Calculated properties

LaI$_2$F [P6$_3$/mmc] by HSE06 => calculated minimum direct energy gap 3.70 eV
Cd$_2$OS [I-42d] by HSE06 => calculated minimum direct energy gap 1.32 eV
BaYCuSe$_3$ [Cmcm] by HSE06 => calculated minimum direct energy gap 2.09 eV, calculated E$_{gap}$ with SO coupling 1.68 eV
Al$_2$SeO$_6$ [Pnnm] by HSE06 => calculated minimum direct energy gap 4.82 eV, calculated E$_{gap}$ with SO coupling 4.82 eV
AgZnInTe$_3$ [I-42d] by r2SCAN+rVV10 => calculated minimum direct energy gap 0.80 eV
La2HfSe5 [Pnma] by r2SCANh => calculated minimum direct energy gap 1.58 eV, density 7.08 g/cm³, energy relative to the most stable decomposition products -4 meV atom⁻¹
CNSF5 [Pnma] by HSE06 => calculated minimum direct energy gap 7.69 eV
Ga4SnSb2Te [I-4] by HSE06+D3 => calculated minimum direct energy gap 0.87 eV, calculated E$_{gap}$ with SO coupling 0.50 eV, density 5.67 g/cm³, energy relative to the most stable decomposition products 31 meV atom⁻¹
MgHgSn$_2$P$_4$ [I-4] by HSE06 => calculated minimum direct energy gap 1.35 eV
BaWTeO$_5$F$_2$ [P2$_1$/c] by HSE06 => calculated minimum direct energy gap 4.55 eV
Sb$_2$OSe$_2$ [P4/nmm] by HSE06 => calculated minimum direct energy gap 0.15 eV
Ca$_2$NiTeO$_6$ [P2$_1$/c] by HSE06 => calculated minimum direct energy gap 4.15 eV
TiSnSe$_3$ [Pnma] by HSE06+D3 => calculated minimum direct energy gap 0.38 eV, calculated E$_{gap}$ with SO coupling 0.36 eV, density 5.89 g/cm³, energy relative to the most stable decomposition products 27 meV atom⁻¹
NaV$_4$O$_8$ [Cm] by HSE06 => calculated minimum direct energy gap 1.77 eV, density 4.10 g/cm³, energy relative to the most stable decomposition products 38 meV atom⁻¹
chalcopyrite zinc tin diphosphide by HSE06 => calculated minimum direct energy gap 1.69 eV, calculated E$_{gap}$ with SO coupling 1.66 eV, density 4.48 g/cm³, energy relative to the most stable decomposition products -18 meV atom⁻¹; vs experiment: band gap = 1.66 eV (chalcopyrite, at Γ), band gap = 1.66 eV, density = 4.527 g/cm³ (chalcopyrite, X-ray)
strontium pyrotantalate (Sr$_2$Ta$_2$O$_7$) [Fd-3m] by HSE06 => calculated minimum direct energy gap 3.08 eV, calculated E$_{gap}$ with SO coupling 3.02 eV; vs experiment: Sr2Ta2O7 (Cmcm): band gap = 4.6 eV (powder)